Calculated properties

According to DD-PBE0 on HSE06 geometries, a pair made of a boron atom occupying an aluminum lattice site and a boron atom occupying an aluminum lattice site in wurtzite aluminium nitride (space group #186) (charge +1, spin 1/2, about C1 symmetry, nucleus: N with 1 B at 1.66 Å and 3 Al at 1.93 to 1.95 Å, 2.49 Å from the atom with the most spin) has a ¹⁴N isotropic hyperfine coupling constant of 15.6 MHz, a ¹⁴N anisotropic hyperfine constant b (A∥ = a + 2b) of 4.61 MHz, a ¹⁴N NQCC of 1.54 MHz and a spin density integrated over the atom's Voronoi cell of 0.085 electrons.
According to PBEsol on HSE06 geometries, an osmium atom occupying a gallium lattice site in wurtzite gallium mononitride (charge +2, spin 1/2, about Cs symmetry, nucleus: N with 1 Os at 1.96 Å and 3 Ga at 2.01 to 2.03 Å, 1.96 Å from the atom with the most spin) has a ¹⁴N isotropic hyperfine coupling constant of 0.28 MHz, a ¹⁴N anisotropic hyperfine constant b (A∥ = a + 2b) of 3.39 MHz, a ¹⁴N NQCC of 1.39 MHz and a spin density integrated over the atom's Voronoi cell of 0.063 electrons.